Calculated properties

CaNiO3 in Cmcm was studied in r2SCAN, harmonic, where its minimum optical phonon frequency at q = 0 (r2SCAN, imaginary given as negative) equals 170 cm^-1, its highest optical phonon frequency at the Gamma point calculated with r2SCAN without LO/TO splitting equals 612 cm^-1, its lowest wavenumber of the cell-doubling phonons calculated with r2SCAN (negative if imaginary) equals 101 cm^-1, its frequency of the most unstable phonon mode from r2SCAN (negative, or 0 if all modes are stable) equals 0 cm^-1, its maximum phonon wavenumber at the r2SCAN level equals 657 cm^-1 and its ⟨ω_ph⟩ (r2SCAN) equals 393 cm^-1. Re4Al3 in I4/mmm was studied in r2SCAN, harmonic, where its minimum optical phonon frequency at q = 0 (r2SCAN, imaginary given as negative) equals 92 cm^-1, its highest optical phonon frequency at the Gamma point calculated with r2SCAN without LO/TO splitting equals 418 cm^-1, its lowest wavenumber of the cell-doubling phonons calculated with r2SCAN (negative if imaginary) equals 58 cm^-1, its frequency of the most unstable phonon mode from r2SCAN (negative, or 0 if all modes are stable) equals 0 cm^-1, its maximum phonon wavenumber at the r2SCAN level equals 449 cm^-1 and its ⟨ω_ph⟩ (r2SCAN) equals 236 cm^-1. orthorhombic Ti3O3N2 in Cmcm was studied in r2SCAN, harmonic, where its minimum optical phonon frequency at q = 0 (r2SCAN, imaginary given as negative) equals 128 cm^-1, its highest optical phonon frequency at the Gamma point calculated with r2SCAN without LO/TO splitting equals 742 cm^-1, its lowest r2SCAN frequency of phonon modes that double the primitive cell (negative if imaginary) equals 76 cm^-1, its frequency of the most unstable phonon mode from r2SCAN (negative, or 0 if all modes are stable) equals 0 cm^-1, its maximum phonon wavenumber at the r2SCAN level equals 839 cm^-1 and its ⟨ω_ph⟩ (r2SCAN) equals 408 cm^-1. Within r2SCAN, harmonic, trigonal MoZn5 in P-3m1 (element: Zn) is found to have a minimum optical phonon frequency at q = 0 (r2SCAN, imaginary given as negative) of 70 cm^-1, a highest optical phonon frequency at the Gamma point calculated with r2SCAN without LO/TO splitting of 245 cm^-1, a lowest wavenumber of the cell-doubling phonons calculated with r2SCAN (negative if imaginary) of 52 cm^-1, a frequency of the most unstable phonon mode from r2SCAN (negative, or 0 if all modes are stable) of 0 cm^-1, a maximum phonon wavenumber at the r2SCAN level of 258 cm^-1 and a ⟨ω_ph⟩ (r2SCAN) of 152 cm^-1. tetragonal Li8Cr3Si6F6 in I4/mmm was studied in r2SCAN, harmonic, where its minimum optical phonon frequency at q = 0 (r2SCAN, imaginary given as negative) equals 53 cm^-1, its highest optical phonon frequency at the Gamma point calculated with r2SCAN without LO/TO splitting equals 660 cm^-1, its lowest wavenumber of the cell-doubling phonons calculated with r2SCAN (negative if imaginary) equals -111 cm^-1, its frequency of the most unstable phonon mode from r2SCAN (negative, or 0 if all modes are stable) equals -111 cm^-1 and its maximum phonon wavenumber at the r2SCAN level equals 660 cm^-1. Within harmonic phonons (r2SCAN, with PBEsol+U's Born charges), monoclinic Sr2EuMgSi2O8 in P2_1/c is found to have a minimum optical phonon frequency at q = 0 (r2SCAN, imaginary given as negative) of 34 cm^-1, a highest optical phonon frequency at the Gamma point calculated with r2SCAN without LO/TO splitting of 1069 cm^-1, a lowest wavenumber of the cell-doubling phonons calculated with r2SCAN (negative if imaginary) of 35 cm^-1, a frequency of the most unstable phonon mode from r2SCAN (negative, or 0 if all modes are stable) of 0 cm^-1, a maximum phonon wavenumber at the r2SCAN level of 1070 cm^-1 and a ⟨ω_ph⟩ (r2SCAN) of 390 cm^-1. Within r2SCAN, harmonic, tetragonal Ag2MgGeS4 in I-42m is found to have a minimum optical phonon frequency at q = 0 (r2SCAN, imaginary given as negative) of 50 cm^-1, a highest optical phonon frequency at the Gamma point calculated with r2SCAN without LO/TO splitting of 370 cm^-1, a lowest wavenumber of the cell-doubling phonons calculated with r2SCAN (negative if imaginary) of 29 cm^-1, a frequency of the most unstable phonon mode from r2SCAN (negative, or 0 if all modes are stable) of 0 cm^-1, a maximum phonon wavenumber at the r2SCAN level of 406 cm^-1 and a ⟨ω_ph⟩ (r2SCAN) of 198 cm^-1. Within r2SCAN, harmonic, cubic CsBaP in F-43m (element: Ba) is found to have a minimum optical phonon frequency at q = 0 (r2SCAN, imaginary given as negative) of 68 cm^-1, a highest optical phonon frequency at the Gamma point calculated with r2SCAN without LO/TO splitting of 162 cm^-1, a lowest wavenumber of the cell-doubling phonons calculated with r2SCAN (negative if imaginary) of 29 cm^-1, a frequency of the most unstable phonon mode from r2SCAN (negative, or 0 if all modes are stable) of 0 cm^-1, a maximum phonon wavenumber at the r2SCAN level of 210 cm^-1 and a ⟨ω_ph⟩ (r2SCAN) of 94 cm^-1.